Simulation summary

BP (F-43m) at a substitutional Be doping level of 6.7×10²⁰ cm⁻³ (B-site dopant fraction x = 1.56%) (regularly spaced neutral dopants, constrained to the pristine r2SCAN cell, no SO coupling) was studied in HSE06 on r2SCAN geometries (remark: not checked against measurements), where its doping-induced valence band edge shift (aligned at the host cores) equals 0.135 eV, its fraction of spectral weight preserved at the valence band edge equals 93 %, its VBM weight on Be equals 2.2 %, its ΔE_CBM (doped minus undoped, host cores aligned) equals 0.044 eV, its retained spectral weight at the conduction band minimum (CBM) equals 99 % and its Be share of the CB edge equals 0.4 %. A Zn atom (bonded to 4 O; 3.36 Å from the defect) at an O vacancy holding one H (charge -1; as H on metal; the missing O was bonded to 1 Ga and 2 Zn; nearest metals Zn at 1.6 Å, Ga at 1.6 Å, Zn at 2.6 Å, Zn at 2.7 Å and Zn at 3.4 Å) in amorphous In-Ga-Zn oxide (In:Ga:Zn = 2:1:1) was studied in HSE06 on r2SCAN geometries (remark: such values missed their lab check; a learned potential made the glass; it may ionize in a larger cell; metals trap two of the electrons, and in HSE06 such forms are almost never as stable as charge +1), where its ⁶⁷Zn NQCC (C_Q) equals -10.1 MHz. The reaction Al* + 3 F* + 3 Hacnac(g) → Al(acnac)3(g) + 3 HF(g) (acnac = 4-iminopent-2-en-2-olate) at the added Al atom (originally bonded to 5 F) on defective α-AlF₃(011̄2) surface with one AlF₃ added as an ad-unit (periodic surface cell, 1.92 nm² in area) was studied in ωB97M-V//r2SCAN+rVV10 (remark: r2SCAN+rVV10 missed its lab check on which materials etch), where its net reaction energy per atom removed equals 2.82 eV. Within GGA-PBEsol, atomic N_ads on the (110) face of wolfram (W) in Im3̄m, cubic (N adsorbed at the step and coordinated to 2 W at its edge and 1 W at its base, on unreconstructed stepped (5 4 1̄) with 11.6 Å terraces and steps parallel to [11̄1], one N every 8.2 Å along the step) (remark: not checked against measurements; on a coarse k-mesh; may be a saddle) is found to have an E − E(most stable step site) of 0.22 eV. The complex formed by O-site C and Hf-site Y in m-hafnium dioxide (charge +2, spin 1/2, on the O site with 3 Hf at a mean 2.08 Å, about C1 symmetry, nucleus: C with 2 O at 1.37 to 1.41 Å, 2 Hf at 2.30 to 2.52 Å and 1 Y at 2.66 Å, part of the defect and with the most spin) was studied in HSE, where its ¹³C hyperfine tensor eigenvalue with the smallest absolute value equals 22.2 MHz, its ¹³C hyperfine tensor eigenvalue with the second-largest absolute value equals 25.1 MHz, its largest-magnitude principal value of the ¹³C hyperfine tensor equals 201 MHz and its core-polarization correction to the ¹³C Fermi-contact hyperfine coupling equals -65.5 MHz. the reaction Cu(hfac)* + H* → Cu* + Hhfac* on Al/Cu-terminated η2-CuAl(001) (axes b < c < a) (Hhfac: hexafluoroacetylacetone (enol), hfac: hexafluoroacetylacetonate) was studied in harmonic transition-state theory on rev-vdW-DF2 (remark: this method missed its lab check on barriers; the saddle is only one stage's, and another may be higher; DFT didn't follow the whole path), where its common logarithm of the rate constant of the forward reaction in s⁻¹ per site, at 200 °C and unit coverages equals -2.3, its common logarithm of the rate constant of the forward reaction in s⁻¹ per site, at 300 °C and unit coverages equals 0.4, its common logarithm of the rate constant of the forward reaction in s⁻¹ per site, at 400 °C and unit coverages equals 2.3 and its lg(k_rev/s⁻¹) at 300 °C, site-normalised, unit coverages equals 5.5. Within GGA-PBEsol, the band of the O-H stretch of hydrogen-bonded OH bonded to Si (the lower in wavenumber of 2 such; one mode per cell) at the reacting site before the step Ta-O-H* + HfCl4 → Ta-O-HfCl3* + HCl (earlier: TaCl5 binds at O-H and loses Cl as HCl, then H2O replaces the grafted group's Cl with OH, releasing HCl (four times)) on α-cristobalite SiO2(101) with 4.9 single silanols per nm² (1.6 nm² cell) (remark: not checked against measurements; rough, from few k-points) is found to have an infrared band strength per cell, summed over the two in-plane axes of 3300 km/mol. Within rev-vdW-DF2//r2SCAN+rVV10, the ligand transfer F* + AlCl(CH3)2 → Cl* + AlF(CH3)2, which hands Cl to a top In atom (originally bonded to 6 F; already with 2 Cl in place of as many F) on InF₃ surface with (011̄2) orientation (periodic surface cell, 1.17 nm² in area) (remark: not checked against measurements) is found to have an adsorption energy before reaction (negative if bound) of -2.02 eV. the decomposition of surface-bound HCOOH to surface-bound HCOO and H on Ir(211) with 1.8 coadsorbed CH₂CHCH₂ per nm² (slab area 1.09 × 10⁻¹⁴ cm² per cell) was studied in rev-vdW-DF2 (remark: this method missed its lab check on clean surfaces' barriers; the barrier may be too low, as DFT didn't follow the whole path; any barrier to entering the layer is left out), where its TS energy vs. gas-phase reactant equals -0.82 eV. the reaction Co(tmeda)Cl2* → CoCl2* + tmeda* on Co/Si-terminated CoSi(100) precovered with 20.5 Co per nm² (1.56 nm² cell, tmeda: tetramethylethylenediamine) was studied in RPBE//rev-vdW-DF2 (remark: may include the slab's own magnetism; an adsorbed state may be short-lived; it may split as it lands; only an estimate, as no saddle converged; the top lies below the separated reactants or products), where its forward barrier Ea,fwd, referenced to the adsorbed reactant equals -0.09 eV. Within r2SCAN+rVV10, a gain peak (mostly the antisymmetric stretch of H bonded to two Si) in the infrared difference spectrum (after less before, reacting groups only, field normal to the surface, 20 cm-1 line width) of the step Si2H6(g) → Si2H5* + H* (at the two atoms of one dimer (bare Si and bare Ge)) on silicon (001) (clean, 2x1 reconstruction) (computational cell 2.4 nm² in area) (remark: not checked against measurements; the product may have lower forms) is found to have an increase in infrared intensity per cell (equivalent single line of the same height) of 100 km/mol. adsorbed HBr on the Mo–Si-terminated t-MoSi₂(110) surface (t = tetragonal) was studied in rev-vdW-DF2, where its shortest adsorbate-to-substrate Br–Mo bond distance equals 2.76 Å and its Br–H bond length in the adsorbate equals 1.46 Å. A C atom (in C2H3O2; bonded to 3 H and C) of reacted acetic acid (split into C2H3O2 (on Si) and H (on N)) on a-Si₃N₄ whose surface holds 4.3 F and 4.3 NH per nm² (coverage = 0.86/nm2) was studied in r2SCAN ΔSCF on r2SCAN+rVV10 geometries (remark: its lab check passed, but had no case like this; one small patch, and a learned potential made the glass; the surface is metastable, as it has a lower form; other products may be lower), where its C 1s binding energy (referenced to the vacuum level of the adsorbate-free surface, calibrated to one measured line) equals 290.67 eV. Within r2SCAN+rVV10, FE Hf₀.₅Zr₀.₅O₂(001) (Pca2_1) between Si-terminated CoSi₂(001) plates with no voltage across them (8 cation planes thick, ordered alloy, fluorite-type CoSi2 strained to fit the film, abrupt single-domain model, polarization counted from cubic fluorite, with 1/2 O removed and 1/2 N added for each outermost cation at its top interface, polarized toward the top interface) (remark: not checked against measurements) is found to have a mean cation–anion relative polar displacement along the plane normal in the bulk of 0.29 Å. the reaction H2* → 2 H* on Ru/Si-terminated CsCl-type RuSi(110) precovered with 14.4 H per nm² (0.97 nm² cell) was studied in rev-vdW-DF2 (remark: not checked against measurements), where its reaction energy with each species adsorbed separately equals -0.04 eV. Au on Si's site with added H near the interface of SiO2 on Si0.75Ge0.25(001) strained to Si (3.6 Å from interface 1 on the Si₀.₇₅Ge₀.₂₅ side) was studied in HSE (remark: one site in one model), where its integrated spin density in charge state -2 equals 0.00 μ_B. Within r2SCAN+rVV10, the reaction Al-O + H2 → Al-H + H-O of one molecule with one Al-O bond in amorphous-phase LaAlO₃ (reaction at Al in 5-fold O coordination, cleaving a representative 1.81 Å bond to O that is linked to 2 Al and 1 La at 114° and 125° to the cleaved bond) (remark: a learned potential made the glass; other bonds change too; the attacked bond doesn't fully break) is found to have a zero-point energy (ZPE) contribution to the transition state energy, referenced to the isolated molecule and the empty glass of 0.15 eV and a zero-point contribution to the energy of reaction (referenced to the isolated molecule and pristine glass) of 0.22 eV. A Cu interstitial in galena (lead sulphide) in Fm3̄m, cubic was studied in r2SCAN+rVV10 with HSE06 band edges + a hydrogenic model with r2SCAN's band mass (remark: a lower state may be missing; spin-orbit coupling matters here, and is left out; less sure for a partly filled d or f shell; this method missed its lab check), where its (+/0) CTL above the VBM equals 0.80 eV and its (+/0) CTL below the CBM equals 0.00 eV. When PbS (Fm-3m) is measured, the defect level below the conduction band is 0.02 eV (for Cu, donor, interstitial, Hall effect). An O atom (neighbours Ga at 1.84 Å (which has 4 O), Zn at 1.98 Å (4 O), Zn at 2.06 Å (4 O), Zn at 2.09 Å (4 O); 3.83 Å from the defect) at interstitial H (charge -1; as H on metal; nearest metals Zn at 1.6 Å, Zn at 1.7 Å, Ga at 3.3 Å, Zn at 3.4 Å and Zn at 3.5 Å) in amorphous oxide of Ga and Zn in the atomic ratio 1:5 was studied in r2SCAN ΔSCF (remark: not checked against measurements; a learned potential made the glass; usually not the lowest form at this charge; includes a lasting rearrangement of the glass; without the cell's charged background, about 0.2 eV higher per unit of positive charge), where its O 1s XPS binding energy shift vs. the mean over O atoms in the defect-free film equals 0.42 eV. the aqueous cleavage of the Si-N bond of Si(NH₂)(OH)₂-NH₂ (a cluster model of silicon nitride) by the HO₂⁻ anion with its O-O bond intact (associative pathway, second alternative to the lowest one located, 3 additional explicit waters, etchant concentration 1 mol/L) was studied in r2SCAN-D4/SMD//B3LYP-D4 (remark: this method missed its lab check; ωB97M-V's Si-N barriers are far below those from measured etch rates), where its Δ‡G at 25 °C (greatest increase from the reactants or any preceding local minimum) equals 36.7 kJ/mol. An O atom (neighbours In at 1.99 Å (which has 4 O), In at 2.02 Å (5 O), Ga at 2.05 Å (5 O); 2.85 Å from the defect) at an O vacancy (charge +2; the missing O was bonded to 1 In and 2 Ga; nearest metals Ga at 2.4 Å, In at 2.5 Å, Ga at 2.5 Å, In at 3.1 Å and Ga at 3.6 Å) in amorphous oxide of In and Ga in the atomic ratio 1:2 was studied in r2SCAN with a full core hole (remark: such values missed their lab check; a learned potential made the glass; includes a lasting rearrangement of the glass), where its O K-edge XAS onset shift vs. the same atom in the defect-free structure equals -1.62 eV and its O K-edge NEXAFS centroid shift referenced to the same atom without the defect equals 0.67 eV. Within rev-vdW-DF2, Al(C₂H₅)₃I* dissociating to Al(C₂H₅)₃* + I* on Al/Cu-terminated θ-CuAl₂(101) (remark: this method missed its lab check; only an estimate, as no saddle converged) is found to have a forward barrier Ea,fwd, referenced to the adsorbed reactant of 0.19 eV. Within rev-vdW-DF2, an ordered monolayer of the alcohol C12H26O (R-OH → RO* + H*, R = dodecyl, H* on a surface anion) on clean (001) surface of monoclinic ZrO₂ (remark: this kind of calculation missed its lab check; at one density or more, includes a rearrangement of the surface) is found to have a packing density with the lower energy per molecule (2.48 vs. 3.73) of 3.73 molecules/nm². An O atom (in C6H15O3Ti; bonded to C and Ti, and to Ga of the surface) of the adsorbed product of the step O-Ti(OiPr)3* + H2O → O-Ti(OH)(OiPr)2* + iPrOH (earlier: Ti(OiPr)4 binds at O-H and loses OiPr as iPrOH) on a-InGaZnO₄ (6.9 OH/nm²) (coverage = 0.86/nm2) was studied in HSE06 ΔSCF on r2SCAN+rVV10 geometries (remark: its lab check passed, but had no case like this; one small patch, and a learned potential made the glass; the surface is metastable, as it has a lower form; the product may have lower forms), where its O 1s binding energy (referenced to the vacuum level of the adsorbate-free surface, calibrated to one measured line) equals 536.57 eV and its O 1s binding energy shift relative to the substrate peak equals 2.03 eV. AlAs (F-43m) at a substitutional Ge doping level of 6.8×10²⁰ cm⁻³ (As-site dopant fraction x = 3.12%) (regularly spaced neutral dopants, constrained to the pristine r2SCAN cell, no SO coupling) was studied in TASK on r2SCAN geometries (remark: not checked against measurements), where its hole Fermi energy Ev − EF of the undoped host at equal hole density in the rigid-band approximation equals 0.145 eV and its rigid-band density of states at the Fermi level of the undoped host at the same hole concentration equals 6.9e+21 per eV per cm³. a perfect crystal of CsCl-type RuAl (pulled normal to (111) at 0 K with the lateral lattice held and no shear, in its smallest cell, which allows no slip, tension positive) was studied in r²SCAN, where its axial stress at an applied strain of 18% equals 32.2 GPa, its axial stress at an applied strain of 21% equals 32.9 GPa, its axial stress at an applied strain of 24% equals 33.3 GPa, its axial stress at an applied strain of 27% equals 33.2 GPa, its axial stress at an applied strain of 30% equals 33.3 GPa and its axial stress at an applied strain of 30.75% equals 33.3 GPa. An ordered monolayer of the alkyne C14H26 (R-C≡CH → RCC* + ½ H2, R = dodecyl) on bare Al(111) (3.63 molecules per nm², 1 per cell) was studied in optB88-vdW on rev-vdW-DF2 geometries (remark: this kind of calculation missed its lab check; such changes were mostly too negative; noisy by about 0.05 eV; a thicker slab binds a little more weakly), where its coating-induced work function change equals -1.16 eV. the bond-breaking step BH₃* → BH₂* + H* on boron-precovered molybdenum (321), 16.2 B nm⁻² (slab area 1.11 × 10⁻¹⁴ cm² per cell) was studied in rev-vdW-DF2 (remark: the barrier may be too high, as the path starts above the reactants' lowest state; the surface itself rearranges; the layer rearranges into a higher form than its reference, and a lower one may exist; the search may have missed a lower arrangement of the layer), where its length of the breaking B-H bond in the transition state equals 1.82 Å, its transition-state imaginary-mode wavenumber with immobile slab atoms, sign dropped equals 393 cm-1, its q_Bader(ads) at the TS equals -0.88 e and its ΔE_ZPE‡ for the forward reaction equals -0.09 eV. Within r2SCAN+rVV10, a shorted capacitor of polar (Pca21) HfO2 (001) between W(110) electrodes (8 cation planes thick, bcc W strained to fit the film, abrupt single-domain model, polarization counted from cubic fluorite, with 1 O removed for each outermost cation at its top interface, polarized toward the top interface, planes counted from the interface that the polarization points away from) (remark: not checked against measurements) is found to have an average Bader charge of the cations in cation plane 1 of 2.42 e, an average Bader charge of the cations in cation plane 2 of 2.66 e, an average Bader charge of the cations in cation plane 3 of 2.66 e, an average Bader charge of the cations in cation plane 4 of 2.66 e, an average Bader charge of the cations in cation plane 5 of 2.66 e and an average Bader charge of the cations in cation plane 6 of 2.65 e. Within optB88-vdW//rev-vdW-DF2, the reaction SiBrI* → SiI* + Br* on Si-terminated HfSi(210) (axes b < c < a) (remark: the same calculation in rev-vdW-DF2 missed its lab check) is found to have a forward barrier Ea,fwd, referenced to the adsorbed reactant of 0.08 eV. The complex formed by C-site O and Si-site Ti in 4H-carborundum in P6₃mc, hexagonal (4H polytype, charge -1, spin 1/2, on the hexagonal site of C and the quasi-cubic site of Si, about Cs symmetry, nucleus: Si with 4 C at 1.84 to 1.91 Å, 3.34 Å from the atom with the most spin, mean of 2 alike) was studied in HSE (remark: the isotropic part lacks core polarization), where its Si-29 contact hyperfine constant equals -15.9 MHz and its anisotropic HF interaction constant b for ²⁹Si (defined by A∥ = a + 2b) equals -0.58 MHz. Within LC-ωPBE-D3(BJ)/SMD//B3LYP-D4, aqueous OH⁻ cleaving the Si-Si bond of SiF₃-SiH₂BH₃⁻ (boron-doped Si, cluster model) (3 additional explicit water molecules, 1 M etchant, associative mechanism) (remark: this method missed its lab check; the change with temperature is unreliable; continuum solvation is poor at so high a charge) is found to have a log10 of the per-bond transition state theory rate in s⁻¹ at 80 °C in 1 M etchant of -7.8.